Within HSE06, a lithium–fluorine defect pair (Li<sub>Ga</sub>–F<sub>i</sub>) in hexagonal gallium(III) nitride (most stable geometry for each charge state) (remark: not checked against measurements) is found to have a charge-state transition level (−/2−) referenced to the VBM of 2.16 eV, a pressure coefficient of the (-1/-2) charge transition level with respect to the valence band edge of 9 meV/GPa and a shift per unit pressure of the (-1/-2) trap depth measured from the conduction band edge, E<sub>C</sub> − E<sub>T</sub> of 30 meV/GPa.
Within dielectric-dependent range-separated hybrid r2SCAN, N on Se's site beside a vacancy of Se in the same plane in free-standing monolayer 2H-MoSe2 (remark: such values missed their lab check) is found to have a charge-state transition level (+/0) referenced to the VBM of 0.16 eV, a charge-state transition level (+/0) under the CBM of 2.28 eV, a position of the +1/0 defect transition level relative to E<sub>vac</sub> of -5.83 eV, a charge-state transition level (0/−) referenced to the VBM of 1.08 eV, a charge-state transition level (0/−) under the CBM of 1.35 eV and a position of the 0/-1 defect transition level relative to E<sub>vac</sub> of -4.90 eV.
interstitial Ga inside the layer in free-standing monolayer GaS was studied in dielectric-dependent range-separated hybrid r2SCAN (remark: the same atoms are lower as another defect; such values missed their lab check), where its charge-state transition level (+/0) referenced to the VBM equals 2.17 eV, its charge-state transition level (+/0) under the CBM equals 2.12 eV, its position of the +1/0 defect transition level relative to E<sub>vac</sub> equals -5.16 eV, its charge-state transition level (0/−) referenced to the VBM equals 2.83 eV, its charge-state transition level (0/−) under the CBM equals 1.46 eV and its position of the 0/-1 defect transition level relative to E<sub>vac</sub> equals -4.50 eV.
an adatom of Cl on free-standing monolayer 1T-SnS2 was studied in r2SCAN+rVV10 (remark: one charge is never the lowest in HSE06 (negative U); such values missed their lab check), where its charge-state transition level (+/0) referenced to the VBM equals 1.25 eV, its charge-state transition level (+/0) under the CBM equals 0.70 eV, its position of the +1/0 defect transition level relative to E<sub>vac</sub> equals -5.86 eV, its charge-state transition level (0/−) referenced to the VBM equals 1.39 eV, its charge-state transition level (0/−) under the CBM equals 0.56 eV and its position of the 0/-1 defect transition level relative to E<sub>vac</sub> equals -5.72 eV.
Hafnium-site gold (Au<sub>Hf</sub>) in HZO [Cmmm] was studied in G0W0 from r2SCAN + r2SCAN relaxation energies (remark: spin-orbit coupling matters here, and is left out; less sure for a partly filled d or f shell; a charge may not be stable; the host's gap may be too narrow; not converged with the cell's size; not checked against measurements), where its charge-state transition level (+/0) referenced to the VBM equals 1.78 eV and its charge-state transition level (0/−) referenced to the VBM equals 1.64 eV.
Ir-for-Mo substitution in a freestanding 2H-phase MoS<sub>2</sub> monolayer was studied in rev-vdW-DF2 (remark: such values missed their lab check), where its charge-state transition level (2+/+) referenced to the VBM equals -0.41 eV, its charge-state transition level (2+/+) under the CBM equals 2.14 eV, its position of the +2/+1 defect transition level relative to E<sub>vac</sub> equals -6.57 eV, its charge-state transition level (+/0) referenced to the VBM equals 0.76 eV, its charge-state transition level (+/0) under the CBM equals 0.97 eV and its position of the +1/0 defect transition level relative to E<sub>vac</sub> equals -5.40 eV.
Within r2SCAN, substitutional iron (Fe<sub>Si</sub>) in diamond cubic silicon (total spin moment of 3 μB in the +1 charge state and 4 μB in the 0 charge state) (remark: the spin is unsure; this method missed its lab check) is found to have a charge-state transition level (+/0) referenced to the VBM of 0.06 eV and a charge-state transition level (+/0) under the CBM of 0.71 eV. In experiments on Si (Fd-3m), the defect level above the valence band is 0.39 eV (for Fe, donor) and the defect level below the conduction band is 0.72 eV (for Fe, 300 K, donor).
Gallium-site sodium (Na<sub>Ga</sub>) in α-gallium(III) oxide [R-3c] was studied in DD-RSH-CAM (remark: a charge may not be stable; the carriers may be the host's own; the host's gap may be too wide), where its charge-state transition level (2+/+) referenced to the VBM equals 1.65 eV, its charge-state transition level (2+/+) under the CBM equals 4.24 eV, its charge-state transition level (+/0) referenced to the VBM equals 1.80 eV and its charge-state transition level (+/0) under the CBM equals 4.10 eV.
Within G0W0 from r2SCAN + r2SCAN relaxation energies, tellurium-site tin (Sn<sub>Te</sub>) in α-tellurium dioxide (remark: a charge may not be stable; the host's gap may be too narrow; not converged with the cell's size; not checked against measurements) is found to have a charge-state transition level (0/−) referenced to the VBM of 2.56 eV and a charge-state transition level (−/2−) referenced to the VBM of 2.41 eV.
Within HISS, interstitial N in monoclinic HfO2 [P21/c] (net spin 0 μB at charge +1 and 1 μB at charge 0, in a metastable form at charge +1) (remark: this method missed its lab check) is found to have a charge-state transition level (+/0) referenced to the VBM of 2.94 eV and a charge-state transition level (+/0) under the CBM of 3.64 eV.
Within HISS, a vacancy on the oxygen sublattice (V<sub>O</sub>) in monoclinic zirconium dioxide (O site, CN = 4 (Zr), d<sub>avg</sub> = 2.21 Å, M = 1 μB (q = +1), 0 μB (q = 0), metastable at q = +1) (remark: this method missed its lab check) is found to have a charge-state transition level (+/0) referenced to the VBM of 4.33 eV and a charge-state transition level (+/0) under the CBM of 1.81 eV.
Within DD-RSH-CAM, an interstitial phosphorus atom (P<sub>i</sub>) in quartz (silicon dioxide) [P3<sub>2</sub>21] (remark: a lower state may be missing; the host's gap may be too wide; this method missed its lab check) is found to have a charge-state transition level (3+/2+) referenced to the VBM of 3.68 eV, a charge-state transition level (3+/2+) under the CBM of 7.25 eV, a charge-state transition level (2+/+) referenced to the VBM of 4.76 eV, a charge-state transition level (2+/+) under the CBM of 6.16 eV, a charge-state transition level (+/0) referenced to the VBM of 5.58 eV and a charge-state transition level (+/0) under the CBM of 5.35 eV.